ordered ReSSe$_{0.5}$Te$_{0.5}$ (Pm) by rVV10 → density of electronic states g(E) within roughly 0.2 eV on either side of the Fermi level 0.338 states/eV per atom
Al-Mo-Ru compound Al$_{3}$MoRu$_{2}$ (P4/mmm), using the Ti$_{3}$MoRu$_{2}$ cell parameters by DFT-PBEsol → density of electronic states g(E) within roughly 0.2 eV on either side of the Fermi level 0.780 states/eV per atom, VRH shear modulus G 80.81 GPa, Young's modulus E in the Hill approximation 207.8 GPa, elastic tensor component C$_{11}$ 231.6 GPa, elastic tensor component C$_{12}$ 124.2 GPa, elastic tensor component C$_{13}$ 126.3 GPa
titanium telluride (Ti$_{2}$Te$_{3}$) (R$\bar{3}$) by DFT-r2SCAN → density of electronic states g(E) within roughly 0.2 eV on either side of the Fermi level 0.694 states/eV per atom
chromous sulfide (P6$_{3}$/mmc) by DFT-PBEsol (remark: not the ground state; doubtful) → density of electronic states g(E) within roughly 0.2 eV on either side of the Fermi level 0.742 states/eV per atom
niobium cobalt silicide (NbCo$_{2}$Si) (Fm$\bar{3}$m) by DFT-HSE06 → density of electronic states g(E) within roughly 0.2 eV on either side of the Fermi level 0.220 states/eV per atom, spin polarization around the Fermi energy 86.40 %, max. atomic spin moment m$_{s}$ 1.533 Bohr magnetons
Li3NiH6 (C2/m), on the lattice of Li3RhH6 by DFT-PBEsol → density of electronic states g(E) within roughly 0.2 eV on either side of the Fermi level 0.254 states/eV per atom
Ga-Ru-Ir compound Ga$_{2}$RuIr (Fm$\bar{3}$m) by DFT-HSE06 → density of electronic states g(E) within roughly 0.2 eV on either side of the Fermi level 0.190 states/eV per atom, VRH shear modulus G 118.7 GPa, Young's modulus E in the Hill approximation 306.5 GPa, elastic tensor component C$_{11}$ 415.9 GPa, elastic tensor component C$_{12}$ 158.6 GPa, elastic tensor component C$_{44}$ 112.5 GPa
magnesium platinum phosphide (MgPt$_{5}$P) (P4/mmm) by LAK → density of electronic states g(E) within roughly 0.2 eV on either side of the Fermi level 0.399 states/eV per atom
C15 CaNi2 (Fd-3m) by HSEsol → density of electronic states g(E) within roughly 0.2 eV on either side of the Fermi level 0.343 states/eV per atom
Zr4AuAsO2 (P-6m2) by LAK → density of electronic states g(E) within roughly 0.2 eV on either side of the Fermi level 0.439 states/eV per atom
hafnium oxide (Hf$_{2}$O) (P4$_{2}$/mnm) by DFT-PBEsol → density of electronic states g(E) within roughly 0.2 eV on either side of the Fermi level 0.426 states/eV per atom
WSb4 (C2/c) by DFT (LDA) → density of electronic states g(E) within roughly 0.2 eV on either side of the Fermi level 0.432 states/eV per atom
RhNiCu3Al5 (P4mm), +1% biaxial strain in the (100) plane by WC → density of electronic states g(E) within roughly 0.2 eV on either side of the Fermi level 0.311 states/eV per atom
TaTiMo5Pd (Immm) by WC → density of electronic states g(E) within roughly 0.2 eV on either side of the Fermi level 0.991 states/eV per atom
Ti5Cu3Pt2 (P3m1) by DFT-HSE06 → density of electronic states g(E) within roughly 0.2 eV on either side of the Fermi level 0.518 states/eV per atom
Ni-Zn compound Ni$_{8}$Zn (I4/mmm), -1% [110] uniaxial strain by DFT-HSE06 → density of electronic states g(E) within roughly 0.2 eV on either side of the Fermi level 0.234 states/eV per atom, spin polarization around the Fermi energy -8.67 %, max. atomic spin moment m$_{s}$ 0.802 Bohr magnetons
tantalum tungsten chromium carbide (TaWCr$_{2}$C$_{4}$) (C2/m) by DFT-r2SCAN → density of electronic states g(E) within roughly 0.2 eV on either side of the Fermi level 0.361 states/eV per atom, spin polarization around the Fermi energy 11.78 %, max. atomic spin moment m$_{s}$ 2.292 Bohr magnetons
niobium(II) sulfide (I4$_{1}$md) by DFT-PBEsol → density of electronic states g(E) within roughly 0.2 eV on either side of the Fermi level 0.555 states/eV per atom, ⟨v$_{F}$⟩ 4.698 10⁵ m/s, VRH shear modulus G 105.6 GPa, Young's modulus E in the Hill approximation 269.7 GPa, elastic tensor component C$_{11}$ 342.9 GPa, elastic tensor component C$_{12}$ 152.0 GPa
Rh-Ni compound Rh$_{8}$Ni (I4/mmm), P = 4 GPa by DFT-PBEsol → density of electronic states g(E) within roughly 0.2 eV on either side of the Fermi level 1.477 states/eV per atom
ZrTa2SiC4 (R3m) by LAK → density of electronic states g(E) within roughly 0.2 eV on either side of the Fermi level 0.182 states/eV per atom
Ti-Cu-Ga compound Ti$_{2}$Cu$_{3}$Ga (Cmmm) by optB88-vdW → density of electronic states g(E) within roughly 0.2 eV on either side of the Fermi level 1.007 states/eV per atom, spin polarization around the Fermi energy 14.74 %, max. atomic spin moment m$_{s}$ 0.629 Bohr magnetons
Zr5Cu2In (I4/mmm) by DFT-r2SCAN → density of electronic states g(E) within roughly 0.2 eV on either side of the Fermi level 0.814 states/eV per atom
rock-salt LaS (Fm-3m) by DFT-PBEsol → density of electronic states g(E) within roughly 0.2 eV on either side of the Fermi level 0.549 states/eV per atom, ⟨v$_{F}$⟩ 7.195 10⁵ m/s, VRH shear modulus G 43.34 GPa, Young's modulus E in the Hill approximation 112.1 GPa, elastic tensor component C$_{11}$ 222.1 GPa, elastic tensor component C$_{12}$ 24.69 GPa
V-Mo-Fe compound V$_{4}$Mo$_{3}$Fe (P4/mmm) by DFT (LDA) → density of electronic states g(E) within roughly 0.2 eV on either side of the Fermi level 0.701 states/eV per atom, spin polarization around the Fermi energy 12.48 %, max. atomic spin moment m$_{s}$ 1.129 Bohr magnetons
lanthanum nitride (LaN$_{2}$) (Fm$\bar{3}$m) by DFT-PBEsol → density of electronic states g(E) within roughly 0.2 eV on either side of the Fermi level 1.359 states/eV per atom, ⟨v$_{F}$⟩ 3.075 10⁵ m/s
CuSnNS (R$\bar{3}$m) by TASK → density of electronic states g(E) within roughly 0.2 eV on either side of the Fermi level 0.205 states/eV per atom
γ''-NbNi3 (I4/mmm) by PBEsol+SOC → density of electronic states g(E) within roughly 0.2 eV on either side of the Fermi level 0.414 states/eV per atom
SrTi2HfO6 (P4/mmm), at 2 GPa by r2SCAN+rVV10 → density of electronic states g(E) within roughly 0.2 eV on either side of the Fermi level 0.461 states/eV per atom
Al$_{4}$NP$_{2}$Sb (Amm2), shear strain of +1.5% between the [010] and [001] directions by DFT-r2SCAN → density of electronic states g(E) within roughly 0.2 eV on either side of the Fermi level 0.125 states/eV per atom, E$_{strain}$ 0.903 meV/atom, shearing stress 0.985 GPa
molybdenum germanide (MoGe) (Pnma) by DFT-PBEsol → density of electronic states g(E) within roughly 0.2 eV on either side of the Fermi level 0.278 states/eV per atom
VMn2Ge (P4/mmm) by PBEsol+SOC → density of electronic states g(E) within roughly 0.2 eV on either side of the Fermi level 0.723 states/eV per atom, max. atomic spin moment m$_{s}$ 0.669 Bohr magnetons, maximum magnitude of the site-projected orbital moment 0.011 Bohr magnetons
La-Pt-Zn-Sn compound La$_{2}$Pt$_{3}$ZnSn$_{4}$ (P$\bar{4}$m2) by DFT-r2SCAN → density of electronic states g(E) within roughly 0.2 eV on either side of the Fermi level 0.373 states/eV per atom